| compound | space group | case | method | remark | result |
|---|---|---|---|---|---|
| Hg3Zn3Se4Te2 | P3m1 | - | PET-OMAD-S (machine-learned potential) | - | B_0 51 GPa |
| zinc-blende Si0.5Sn0.5 | - | (111) in-plane biaxial strain of -0.75% | LDA | - | electron effective mass m* 0.13 m_e |
| NpSi3 | P4/mmm | (001) in-plane biaxial strain of +2.4% | HSE06 | - | average volume per atom 17 Å^3/atom |
| CsK2TlCl4 | P2/m | (010) in-plane biaxial strain of +1% | LDA | - | calculated smallest direct gap 3.858 eV |
| Mg5FeNi2O8 | P4/mmm | - | PBEsol | not the ground state | lowest optical phonon frequency at Γ (imaginary shown as negative) 145.7 1/cm |
| ErAuCu4 | F-43m | - | PBEsol | - | ΔE_f -0.3 eV/atom |
| CsIBr | C2/m | C2/m atomic arrangement with 100% mixed pairs | MACE-MPA-0 (machine-learned potential) | - | average volume per atom 55 Å^3/atom |
| La3Mg4Lu | P4/mmm | - | LDA | - | density of states within about 0.2 eV of the Fermi energy 0.997 states/eV per atom |
| Ca4Mn4P4CN3 | I4mm | - | SevenNet-l3i5 (machine-learned potential) | - | C44 44.27 GPa; ν (Hill average) 0.274; longitudinal sound speed in the polycrystalline material 6.284 km/s; polycrystalline transverse sound velocity 3.506 km/s; Debye temperature derived from elastic moduli 480.2 K |
| PbB2ZrO6 | R-3 | - | MACE-MPA-0 (machine-learned potential) | - | G_VRH 42.89 GPa; isotropic Young's modulus in the Voigt–Reuss–Hill (VRH) scheme 112.9 GPa; C11 211.1 GPa; C12 77.69 GPa; C13 72.90 GPa; C33 106.2 GPa |
| C10H2I2O2S2 | P2_1/c | pressure: 4.5 GPa | CHGNet 0.3.0+D3(BJ) (machine-learned potential) | without LO-TO splitting | highest phonon wavenumber at q = 0 (without LO–TO splitting) 3192 1/cm |
| 1T-NbSe2 | - | ε = +2.4% along [1-100], all other strain components zero | optB88-vdW | - | density of states within about 0.2 eV of the Fermi energy 0.666 states/eV per atom; mean Fermi velocity ⟨v_F⟩ 4.076 10⁵ m/s |